BaYbSi4N7 (P63mc) was studied in r2SCAN and HSE06, where its phonon contribution to the static permittivity equals 7.23.